crystal, symmetry, system, method, remark, result
zincblende Ge0.5Si0.5, F-43m, "tantalum at the silicon position, optimal growth conditions for doping, Ta at -1.38 eV and Si at 0 eV on a chemical-potential scale where the pure elements are 0", r2SCAN with HSE06 band edges, not checked against measurements, formation energy E_f of the defect with charge 0 for a Fermi level at the top of the valence band 5.05 eV; formation energy E_f of the defect with charge -1 for a Fermi level at the top of the valence band 5.84 eV; E_form (EF at midgap) 5.05 eV
F on O's site in amorphous In-Ga-Zn oxide (In:Ga:Zn = 1:1:2), -, "at an O site originally bonded to Ga at 1.90 Å, Zn at 2.08 Å, In at 2.09 Å, Zn at 2.25 Å", DD-PBE0, a learned potential made the glass; not checked against measurements; one site in one model; includes a lasting rearrangement of the glass, "energy of the oxygen vacancy filling reaction with half a molecule of F2 (defect charge 0 unfilled and +1 filled, Fermi level at the conduction band minimum, negative if favoured) -3.20 eV; energy of the oxygen vacancy filling reaction with half a molecule of F2 (defect charge +2 unfilled and +1 filled, Fermi level at the conduction band minimum, negative if favoured) -4.22 eV"
"bare Si(100), with buckled dimers (p(2×2))", -, "reaction SiMe3(NMe2) → SiMe3* + NMe2* (dissociative adsorption), 1.18 nm² cell", r2SCAN+rVV10, this method missed its lab check on barriers, activation energy from the adsorbed state 0.83 eV; relative energy of the transition state (zero = separated reactants) -0.86 eV; reverse barrier 1.66 eV
transition state of the gas-phase reaction Hf(CH3O)(MeCp)2(CH3) + SiH3OH → Hf(OSiH3)(CH3O)(MeCp)(CH3) + MeCpH, -, "singlet path; second reactant: a molecular model of a lone silanol, in its smallest model; surface modeled: silica; MeCpH: 1-methylcyclopentadiene", ωB97X-D3(BJ), -, bond-forming H···C distance 1.36 Å; H–C Mayer bond order (forming bond) 0.51
the reaction Co(iPr-dad)2* → Co(CH3CH(CH3)NCHCHNC(CH3)CH3)(iPr-dad)* + H* on Al/Co-terminated CoAl(110), -, "iPr-dad: 1,4-diisopropyl-1,4-diazabutadiene", rev-vdW-DF2, this method puts whole depositions too far uphill; the program warned about an electronic state, reaction energy at infinite separation of the adsorbed species -2.17 eV
interstitial O at the coincidence interface of Al3Sc(111) with Ti-terminated TiN(111), -, "one solute atom per 0.87 nm², matched at 1:4 surface cells, rotated by 0°, TiN strained by -3.4% and -3.4%", DFT-r2SCAN, "this method missed its lab check; an idealized interface, with no sites tried inside the TiN; the conductor would break within itself first", "free-surface minus interface segregation energy per solute atom (Rice-Wang, negative = embrittling), with the solute on the TiN fracture surface -1.95 eV; segregation-induced change in W_sep per unit area (solute staying on the TiN fracture surface) -0.36 J/m²"
rutile GeO2, P42/mnm, "W on Ge's site, charge +2, atom: Ge with 6 O at 1.84 to 1.95 Å, 3.0 Å from the defect", HSE06 ΔSCF on r2SCAN geometries, such values missed their lab check, Ge 2p binding energy shift with respect to the pristine bulk 0.88 eV
W(110) with 8.0 F per nm² on its terrace, -, "etch step *WOF + *F → WOF2(g) (the W is an adatom, and takes F from the terrace), 1.13 nm² cell", rev-vdW-DF2//r2SCAN+rVV10, not checked against measurements; a structure isn't fully relaxed; its electronic state is in doubt; other bonds change too; the open-shell product is less sure; the product is barely a minimum, energy change on desorption of the gaseous product 3.25 eV
Cu2Ge2Sr, I4/mmm, after r2SCAN structural relaxation, PBEsol + Boltzmann transport with a constant mean free path, the same calculation in r2SCAN missed its lab check, "weak-field ordinary Hall coefficient at 295 K with the magnetic field along the a axis 1.32 ×10⁻¹⁰ m³/C; low-field ordinary Hall coefficient RH at 295 K for B ∥ c -0.466 ×10⁻¹⁰ m³/C; ordinary Hall coefficient R0 in the weak-field limit at 295 K, averaged over directions (negative for electron-like carriers) 0.724 ×10⁻¹⁰ m³/C"
Br-loss channel forming POBr2⁻ in DEA to gaseous POBr3, -, -, CCSD(T)//ωB97X-D3(BJ), not checked against measurements, thermodynamic threshold (T = 0 K) -1.01 eV
glassy Ga2O3, -, "Ga atom (bonded to 5 O at 1.87 to 1.98 Å) (the lower in coupling of 2 such), defect-free, melt-quenched sample 4", HSE06 on r2SCAN geometries, "such values missed their lab check; a learned potential made the glass; the sign means little, as η is near 1", C_Q(⁷¹Ga) -10.2 MHz
vapor-phase elimination of atomic Cl from Zr(GeH3)Cl3 to give Zr(GeH3)Cl2, -, -, r2SCAN-D4//ωB97X-D3(BJ), not checked against measurements, "bond strength (BDE, 0 K) 5.15 eV"